compound & symmetry & system & method & remark & energy of substitution [eV] \\
\hline
IrCuAl$_4$ & I422 & Ir-site Ga (Ga$_\text{Ir}$), 1 out of 4 & DFT (PBE) & - & 2.37 \\
CrB-type CaSi & - & Ca-site Sc (Sc$_\text{Ca}$), 1 out of 16 & PET-OMat-S (machine-learned potential) & - & 0.06 \\
Ga$_5$As$_4$Sb & Cm & As-site P (P$_\text{As}$) (site 3 of 4), 1 out of 12 & DFT (PBEsol) & - & -0.12 \\
MgLaGa & P31m & Mg-site Sn (Sn$_\text{Mg}$), 1 out of 9 & r2SCAN+rVV10 & doubtful: it includes the strain energy of another functional's geometry & -0.30 \\
Au2In3Sn & R3m & Bi substituting for Sn, 1 in 4 & PET-MAD-S 1.6 (machine-learned potential) & - & 0.30 \\
zinc-blende GaN & - & Ga-site Si (Si$_\text{Ga}$), 1 out of 16 & AM05 & doubtful: it includes the strain energy of another functional's geometry & 0.03 \\
NaLiC$_2$ & Imm2 & Li-site Ca (Ca$_\text{Li}$), 1 out of 8 & DFT (LDA) & doubtful: it includes the strain energy of another functional's geometry & 0.26 \\
MgSnSb$_2$ & R3m & Sn-site Bi (Bi$_\text{Sn}$), 1 out of 7 & PET-OMat-S (machine-learned potential) & - & 0.47 \\
Hf2TiVN4 & P2/m & Sn substituting for V, 1 in 4 & DFT (PBEsol) & doubtful: it includes the strain energy of another functional's geometry & 5.62 \\
Hf$_2$ZrS$_2$Se$_4$ & Cm & Se-site As (As$_\text{Se}$) (site 4 of 4), 1 out of 12 & r2SCAN+D3(BJ) & - & 2.41 \\
Ga3AlO6 & R3 & Ge substituting for Al, 1 in 4 & DFT (PBEsol) & - & 5.48 \\
TaNbP$_2$ & Imm2 & P-site Si (Si$_\text{P}$) (next to 4 Nb and 2 Ta), 1 out of 18 & DFT (PBE) & doubtful: it includes the strain energy of another functional's geometry & 1.53 \\
CdZnTe$_2$ & R3m & Zn-site Ag (Ag$_\text{Zn}$), 1 out of 7 & PET-OMAD-S (machine-learned potential) & - & 0.92 \\
delta-TiH$_2$ & Fm-3m & Ti-site W (W$_\text{Ti}$), 1 out of 16 & WC & doubtful: it includes the strain energy of another functional's geometry & 2.03 \\
CdHg$_4$Se$_4$Te & Imm2 & Hg-site Sb (Sb$_\text{Hg}$) (site 4 of 4), 1 out of 12 & DFT (PBE) & - & 1.06 \\
MoSTe & P3m1 & Te-site P (P$_\text{Te}$) (site 3 of 4), 1 out of 12 & MACE-MPA-0+D3(BJ) (machine-learned potential) & - & -0.11 \\
InScGaAlO$_6$ & R3 & In-site Mg (Mg$_\text{In}$), 1 out of 4 & MACE-MPA-0 (machine-learned potential) & - & -1.63 \\
MnFeTi$_2$O$_6$ & R3 & Mn-site Cu (Cu$_\text{Mn}$), 1 out of 4 & DFT (PBEsol) & - & 1.21 \\
Hf2Mo2CN & Cmmm & P substituting for N, 1 in 4 & PET-OMat-S (machine-learned potential) & - & 2.86 \\
LaRu$_2$Cd$_2$B & P4/mmm & Ru-site Ir (Ir$_\text{Ru}$), 1 out of 8 & DFT (PBEsol) & - & -0.72 \\
Cd3SSeTe & P3m1, No. 156 & In substituting for Cd (In_{Cd}) (site 6 of 6), site fraction 1/18 & DFT (LDA) & doubtful: it includes the strain energy of another functional's geometry & 0.58 \\
WMoS$_4$ & P-6m2 & W-site Sb (Sb$_\text{W}$), 1 out of 4 & r2SCAN+D3(BJ) & - & 5.69 \\
GaAlPSb & R3m & P-site C (C$_\text{P}$), 1 out of 7 & DFT (r2SCAN) & doubtful: it includes the strain energy of another functional's geometry & 2.64 \\
Ga4Te2SeS & P3m1 & Ge substituting for Ga (site 1 of 4), 1 in 16 & PET-OMAD-S (machine-learned potential) & doubtful: it includes the strain energy of another functional's geometry & 0.99 \\
GaAs & I-4m2 & As-site Te (Te$_\text{As}$), -3% biaxial strain in the (001) plane, 1/16 doping & MACE-MPA-0 (machine-learned potential) & - & 0.40 \\
ZrNb$_3$C$_4$ & R-3m & Zr-site W (W$_\text{Zr}$), 1 out of 4 & PET-OMAD-S (machine-learned potential) & - & 2.35 \\
ε-CoSi & - & Co-site Zn (Zn$_\text{Co}$), 1 out of 16 & MACE-MPA-0 (machine-learned potential) & - & 2.61 \\
SrB$_6$ & Pm-3m & Sr-site Na (Na$_\text{Sr}$), 1 out of 8 & DFT (PBEsol) & doubtful & 2.85 \\
WMoTe$_2$SSe & P1 & Mo-site Sn (Sn$_\text{Mo}$) (site 2 of 2), 1 out of 4 & rev-vdW-DF2 & - & 3.49 \\
MoCoGe & P31m & As substituting for Ge (next to 3 Co and 6 Mo), 1 in 9 & DFT (PBE) & - & -0.16 \\
MgScAlO$_4$ & R3m & Al-site Cd (Cd$_\text{Al}$), 1 out of 4 & PET-OMat-S (machine-learned potential) & - & 6.87 \\
LiH & Fm-3m & Ga substituting for Li, 1 in 27 & DFT (r2SCAN) & - & 3.54 \\